crystal & space group & system & functional & remark & result & experiment \\
\hline
SnHfS2Te2 & Pm & - & DFT-LDA & - & electronic density of states near the Fermi level (within about 0.2 eV) 0.268 states/eV per atom & - \\
WMoO6 & P4cc & - & r2SCAN meta-GGA & - & unit-cell parameter a 5.197 Å; lattice parameter c 8.036 Å; crystal density 5.750 g/cm³; average nearest-neighbour interatomic distance 1.812 Å; shortest Mo–neighbor distance in the first coordination shell 1.707 Å; d_max from Mo to its first coordination shell 1.895 Å & - \\
Co₆LuSn₆ & P6/mmm & - & DFT (PBE) & - & unit-cell parameter a 5.367 Å; lattice parameter c 8.559 Å & - \\
GeSc₂Te₄ & R3m & - & rev-vdW-DF2 & - & crystal density 5.527 g/cm³; average nearest-neighbour interatomic distance 2.851 Å; unit-cell parameter a 4.075 Å; lattice parameter c 42.18 Å; mean bond length between the Sc site and its 6 nearest neighbours 2.926 Å & - \\
PtFe & R-3m & -3% biaxial strain in the (0001) plane & DFT (PBEsol) & not the ground state; doubtful & strain energy Es 41.71 meV atom⁻¹ & - \\
tetragonal tungsten trioxide & P4/nmm & - & DFT (PBEsol) & doubtful: it includes the strain energy of another functional's geometry & E − E(P21/c) 3.57 meV atom⁻¹ & - \\
α-Ta2C & P-3m1 & -1.2% biaxial strain in the (0001) plane & DFT (PBEsol) & - & density of states at the Fermi energy 0.238 states/eV per atom; strain energy Es 7.442 meV atom⁻¹; direction-averaged in-plane stress σip (positive for tension) -7.247 GPa & - \\
Cl₈InTa & P2 & - & DFT-LDA & doubtful: it relaxed to a cell whose proportions differ from the given one's by over 8% & atomic volume 25 Å3/atom & - \\
ordered PdGe₀.₅Si₀.₅ & Pmc2₁ & ε_[001] = +1%, uniaxial & MACE-MPA-0 (machine-learned potential) & - & atomic volume 16 Å3/atom & - \\
rock salt lead sulfide & - & - & DFT (PBEsol) & - & unit-cell parameter a 5.903 Å; crystal density 7.727 g/cm³; average nearest-neighbour interatomic distance 2.951 Å & a = 5.92 Å (galena), density = 7.5 g/cm³ (cubic) \\
PbTi2SnO6 & P4mm & - & WC & - & reciprocal of the direction-averaged inverse hole effective mass 0.455 mₑ & - \\
scandium tantalate & P4̄m2 & with the lattice vectors of YTaO₄ & WC & - & calculated smallest direct gap 2.771 eV & - \\
Cd3Mg4S4Se3 & R3m & - & SevenNet-l3i5+D3(BJ) (machine-learned potential) & - & bulk modulus B 53 GPa & - \\
PZT 50/50 & P4/mmm & - & DFT (PBE) & - & crystal density 7.945 g/cm³; average nearest-neighbour interatomic distance 2.174 Å; unit-cell parameter a 5.749 Å; lattice parameter c 4.108 Å; mean bond length between the Pb site and its 12 nearest neighbours 2.885 Å & - \\
F₉Sc₂Y & Cmmm & - & DFT (PBE) & - & atomic volume 18 Å3/atom & - \\
Hg₂S₇SeZn₆ & P3m1 & under biaxial strain of +1% in the (112̄0) plane & DFT (PBE) & - & unit-cell parameter a 3.974 Å; lattice parameter c 26.42 Å; crystal density 5.087 g/cm³; average nearest-neighbour interatomic distance 2.398 Å; shortest S–neighbor distance in the first coordination shell 2.357 Å; d_max from S to its first coordination shell 2.569 Å & - \\